Computed values

When Li₂FeP₄O₁₂ (No. 62) (element: Li) is calculated with HSE06 hybrid DFT, the average binding energy of lithium to the host lattice is 4.77 eV, the average voltage for complete lithium deintercalation is 4.77 V, the volume change upon lithium uptake relative to the lithium-free structure is 0.9 %, the energy of the fully Li-extracted structure relative to competing phases is 96 meV/atom and the calculated band gap after complete Li removal is 2.57 eV.

We ran r2SCAN+rVV10 on Y₂TiSnO₆ (No. 11) and found that its calculated E_gap is 0.44 eV.